Simulation summary

Calculations on Cs<sub>2</sub>SnCl<sub>4</sub>I<sub>2</sub> in I4/mmm, No. 139 with PBEsol (remark: doubtful) yield a static dielectric constant ε<sub>0</sub> of 8.1.
Calculations on NbCoSi in F-43m, No. 216 with PBEsol (remark: doubtful) yield a static dielectric constant ε<sub>0</sub> of 33.3.
With PBEsol, we obtain for ZrPbO4 in I-4m2 a static dielectric constant ε<sub>0</sub> of 14.5.
With r2SCAN, we obtain for HgMoO4 in C2/c a static dielectric constant ε<sub>0</sub> of 11.6.